Computed values

According to DFT (r2SCAN), the (212) surface of AlCuTm2 in P4/mmm, no. 123 has a work function φ of 3.28 eV. At the DFT (r2SCAN) level, Cs2MgHg2Te4 in Ibam shows a volumetric mass density of 5.62 g/cm3, a formation energy ΔEcp relative to the most competing phases of 5 meV per atom and an E_coh of 2.29 eV/atom. According to DFT (r2SCAN), the (110) surface of Tm5Ru2 in C2/c has a work function φ of 3.02 eV. At the DFT (r2SCAN) level, the (11-20) surface of MoNbTi in P3m1, no. 156 shows a work function φ of 4.51 eV. At the r²SCAN+rVV10 level, the (001) surface of Lu2BaS4 in Pnma, no. 62 shows a surface energy of 0.88 J/m². At the DFT (r2SCAN) level, BeSiO3 in Ibam, no. 72 shows a splitting between the lowest and next conduction bands at the conduction band minimum of 2.81 eV, a smallest separation ΔE_min to the next band for near-edge hole states of 0.52 eV, a lowest hole effective mass in any crystal direction of 1.40 m_0, a hole effective mass in the heaviest direction of 3.53 m_0, an energy separation between the VBM and the opposite-spin valence band edge of 0.00 eV and an energy separation between the highest and second-highest valence bands at the VBM k-point of 0.71 eV. According to learned potential, on a structure that it relaxed and DFT didn't, the (110) surface of Y2Ge5 in Pmmn, no. 59 (slab: large) has an E_ads(O) from an ML potential on its own relaxed geometry without DFT relaxation of -1.11 eV. At the DFT (r2SCAN) level, AlGd2O3N in I4mm, no. 107 shows a modulus of elasticity in shear of 122 GPa and an elastic modulus of 304 GPa. At the r²SCAN+rVV10 level, GaLa2O2Cl in P4/nmm, no. 129 shows an average volume per atom of 20.8 Å³ per atom. According to hybrid DFT (HSE06), Rb11SbTe4 in I4/m, no. 87 has a computed VBM–CBM gap of 1.25 eV. At the DFT (r2SCAN) level, Be3Al2Si6O18 (beryllium aluminium silicate) in P6/mcc, no. 192 shows a volumetric mass density of 2.63 g/cm3, a formation energy ΔEcp relative to the most competing phases of -5 meV per atom and an E_coh of 6.44 eV/atom. Experimentally, Be3Al2Si6O18 (P6/mcc) has a density of 2.66 g/cm³ (beryl). According to DFT (r2SCAN), Ga2Co3Y in Cmmm, no. 65 has a volumetric mass density of 7.42 g/cm3, a formation energy ΔEcp relative to the most competing phases of 54 meV per atom, an E_coh of 4.33 eV/atom and a density of states at the Fermi energy of 0.60 per eV per atom. According to DFT (r2SCAN), KCs2B6O10Br in Cm, no. 8 has a modulus of elasticity in shear of 36 GPa and an elastic modulus of 92 GPa. At the r²SCAN+rVV10 level, La11Ba in P-3m1, no. 164 shows a volumetric mass density of 6.01 g/cm3, an E_coh of 4.04 eV/atom and a density of states at the Fermi energy of 1.10 per eV per atom. According to G0W0 with spin-orbit coupling, KBaN2H3 in P21/m, no. 11 has a computed VBM–CBM gap of 2.93 eV. According to DFT (r2SCAN), the (11-20) surface of MgLaNTe in R3m, no. 160 (remark: on (11−20), next to La and N) has a r²SCAN barrier height Eb for dissociative chemisorption of gaseous H2 of 0.41 eV, a ΔE‡_diss(H2*, r²SCAN) of 0.51 eV and a r2SCAN TS energy for H2 dissociation relative to the gas-phase molecule and clean surface of 0.41 eV. At the DFT (r2SCAN) level, the (211) surface of SnCa6O8 in Fm-3m, no. 225 shows a CH4 adsorption energy ΔE_ads in the molecular state from r2SCAN of -0.31 eV. At the r²SCAN+rVV10 level, the (10-17) surface of InScTe2 in R-3m, no. 166 shows a surface energy of 0.40 J/m². According to DFT (r2SCAN), MgZr3CN3 in Pm-3m has a net magnetic moment μ of 0.00 Bohr magnetons per atom. At the DFT (r2SCAN) level, Ga5Os8Hf5 in Cmmm, no. 65 shows a net magnetic moment μ of 0.00 Bohr magnetons per atom. According to G0W0@r²SCAN (with r²SCAN's spin-orbit coupling added), HgZn2BeTe4 in I-42m has a computed spin-orbit-corrected G0W0 minimum direct gap of 1.98 eV and a computed energy difference between the lowest direct and fundamental quasiparticle gaps (G₀W₀ including spin–orbit coupling) of 0.00 eV. At the r²SCAN+rVV10 level, PtNiP4 in P21/c, no. 14 shows a net magnetic moment μ of 0.00 Bohr magnetons per atom. At the hybrid DFT (HSE06) level, cubic perovskite praseodymium orthoaluminate (remark: 4f levels left out) shows a computed VBM–CBM gap of 4.34 eV. According to DFT (r2SCAN), BeHoGe in P63/mmc, no. 194 has a formation energy of -0.75 eV/atom. At the hybrid DFT (HSE06) level, olivine-type ErNaGeO4 shows a volumetric mass density of 5.70 g/cm3 and a formation energy ΔEcp relative to the most competing phases of -36 meV per atom. At the G0W0 with the Bethe-Salpeter equation (from r²SCAN) level, V3Th2AgO12 in I41/amd, no. 141 shows a computed optical bandgap at the G0W0/BSE level of 2.84 eV and a computed Eb of the optical-gap exciton of 0.48 eV. At the r²SCAN+rVV10 level, CaTe3 in P4/mmm, no. 123 shows an incompressibility of 48 GPa. At the r²SCAN+rVV10 level, Ta3Sn2HS6 in P63/mcm, no. 193 shows a formation energy of -0.89 eV/atom. According to the study of a defect (r²SCAN, against HSE06's band edges, with one trapped carrier's self-interaction removed), a substitutional Be impurity at the Al site in SnAlAgSe4 in I-4, no. 82 has a mid-gap defect formation energy in the most favourable chemical-potential limit of 0.49 eV. According to DFT (r2SCAN), Co5Ge2Sb in I4/mcm, no. 140 has a maximum atomic magnetic moment μ_max of 1.33 μ_B, a μ_0M_s of 0.00 T, an absolute DOS spin polarization at EF of 0.00 % and an energy by which FM order is favored over the best competing order of -13 meV per magnetic atom. At the DFT (r2SCAN) level, Sr5Cu6O8 in Im-3m shows an incompressibility of 103 GPa. According to r²SCAN+rVV10, the (100) surface of AsS3 in I213 (remark: perhaps lowered by a distortion) has a surface energy of 0.33 J/m².